We ran r²SCAN+D3(BJ) on HgZn$_5$Se$_6$ (No. 1) (remark: doubtful: the cell and its end members may not have kept one structure) and found that its energy relative to the composition-weighted average of HgSe and ZnSe in their P3221 forms is 22.75 meV per atom.